crystal  symmetry  case  method  remark  result  measured
Hf4CN3  No. 221  Hf-site Ta (Ta_Hf) (next to 2 C and 4 N), 1/16 substitution  r²SCAN  -  density of states N(E) averaged over approximately E_F ± 0.4 eV 0.269 states/eV per atom  -
GaAl7As4Sb4  No. 8  Sb-site Sn (Sn_Sb) (site 4 of 4), x_Sn = 12.5%  GGA-PBEsol  -  calculated energy separation between the highest filled and lowest empty states 0.000 eV  -
SrZnAlSi2  No. 156  -  SevenNet-l3i5 (machine-learned potential)  -  bulk modulus 54 GPa  -
luzonite AlGa3As4  -  -  GGA-PBEsol  -  maximum zone-centre phonon frequency ω_max of the modelled cell 355.0 cm^-1  -
(11-20)-oriented delafossite silver indium oxide surface  No. 166  6.6 Å slab  LAK  doubtful: it includes the strain energy of another functional's geometry  surface energy σ 1.03 J/m²  -
cubic perovskite yttrium orthoaluminate  -  -  GGA-PBEsol  -  lattice constant a 3.672 Å; density 5.494 g/cc; mean nearest-neighbor separation 1.988 Å; mean separation ⟨d⟩ between yttrium and its 12 closest neighbors 2.597 Å  YAlO3 (orthorhombic, Pnma): density = 5.35 g/cm³ (single crystal, undoped)
W3Pd3SiGe2  No. 174  -  GGA-PBE  -  density of states N(E) averaged over approximately E_F ± 0.4 eV 0.608 states/eV per atom  -
(0001)-oriented phenacite-type germanium nitride surface  -  7.7 Å slab  SevenNet-0 (machine-learned potential)  -  surface energy σ 1.82 J/m²  -
(11-20)-oriented TaW2C3 surface  No. 187  5.9 Å slab  PET-OMat-S (machine-learned potential)  -  surface energy σ 3.26 J/m²  -
2H-lead iodide  -  2D sheet, 2-layer-thick film  CHGNet 0.3.0+D3(BJ) (machine-learned potential)  without LO-TO splitting  ω_max(Γ) 98 cm^-1  -
RbAuO2  Cmcm  (100) surface, 4.7 Å film  GGA-PBEsol  -  surface energy σ 0.16 J/m²  -
cubic perovskite barium zirconate  -  Zr-site Hf (Hf_Zr), 1/7 substitution  GGA-PBE  -  calculated width of the largest electronic gap close to E_F 3.234 eV; calculated energy separation between the highest filled and lowest empty states 3.234 eV  undoped BaZrO3 (cubic perovskite, Pm-3m): band gap = 5.3 eV
MgZnSe2  No. 156  -  PET-OMAD-S (machine-learned potential)  -  elastic stiffness constant C44 14.33 GPa  -
Zr2S2SeTe  Pm  sheet, 1 layer  MACE-MPA-0 (machine-learned potential)  doubtful: it includes the strain energy of another functional's geometry  formation energy per atom -1.32 eV/atom  -
(001)-oriented PdNiGe surface  No. 129  18.6 Å slab  r²SCAN  -  density of states N(E) averaged over approximately E_F ± 0.2 eV 0.170 states/eV per atom  -
wurtzite InN  P63mc  (10-10) surface, 6.2 Å film  rSCAN  -  conduction band minimum below the vacuum level 4.66 eV  InN (P63mc): electron affinity = 5.8 eV (approximate)
GaGeTe  R-3m  sheet, 1 layer  LDA  -  conduction band minimum below the vacuum level 4.47 eV  -
(010)-oriented FeB-type lanthanum monosilicide surface  -  7.9 Å slab  PBE+D4  doubtful: it includes the strain energy of another functional's geometry  surface energy σ 1.09 J/m²  -
MnFePBr  No. 25  2D sheet, 1 monolayer  LDA  -  density of states N(E) averaged over approximately E_F ± 0.2 eV 0.805 states/eV per atom; spin polarization near E_F 40.07 %; maximum spin magnetic moment on a single atom 2.534 μ_B  -
InGa3Se4  Cm  sheet, 1 layer  LDA  doubtful  conduction band minimum below the vacuum level 4.44 eV  -
Sc3Al  No. 194  Sc-site Y (Y_Sc), x_Y = 16.7%  GGA-PBEsol  -  density of states N(E) averaged over approximately E_F ± 0.4 eV 1.287 states/eV per atom  -
ZrTiW12  No. 65  -  MACE-MPA-0 (machine-learned potential)  -  S-wave velocity of the polycrystalline material 2.597 km/s; elastic Debye temperature θ_D 341.1 K  -
rock-salt strontium telluride  -  -  GGA-PBEsol  -  static dielectric constant κ 11.6  -
TiPtSi2  Pmn21  (100) surface, 7.1 Å film  LDA  doubtful: it includes the strain energy of another functional's geometry  surface energy σ 1.60 J/m²  -
sphalerite (zinc sulfide)  -  -  GLLB-SC  -  calculated E_g 3.45 eV  band gap = 3.54 eV (zincblende, 300 K, direct)
(110)-oriented tungsten surface  -  6.8 Å slab  LDA  -  WF 5.10 eV  work function = 5.22 eV (single crystal, (110) face, field emission)
(100)-oriented CoNiSi4 surface  No. 59  5.7 Å slab  LDA  -  density of states N(E) averaged over approximately E_F ± 0.2 eV 0.491 states/eV per atom  -
(001)-oriented germanium surface  -  8.5 Å thick hydrogen-passivated film  GGA-PBEsol  -  conduction band minimum below the vacuum level 3.60 eV  -
(11-20)-oriented ScAgS2 surface  No. 160  3.7 Å slab  GGA-PBE  doubtful: it includes the strain energy of another functional's geometry  surface energy σ 0.34 J/m²  -
(11-20)-oriented Cd2Zn3S3Te2 surface  No. 160  4.1 Å slab  GGA-PBEsol  -  surface energy σ 0.20 J/m²  -
(11-20)-oriented InGaPSb surface  No. 160  4.2 Å slab  GGA-PBEsol  -  conduction band minimum below the vacuum level 3.74 eV  -
Cd3HgSTe3  R3m  -  Stillinger-Weber (force field)  -  elastic stiffness constant C44 19.24 GPa; ν_H 0.302; polycrystalline longitudinal sound velocity 3.453 km/s; S-wave velocity of the polycrystalline material 1.838 km/s; elastic Debye temperature θ_D 193.7 K  -